rev-vdW-DF2 predicts that atomic H adsorbed on Ir(111) precovered with 1.9 (MeCp) per nm² (cell cross-section 1.61 nm^2) has a shortest interfacial H–Ir bond, adsorbate H to surface Ir of 1.60 Å.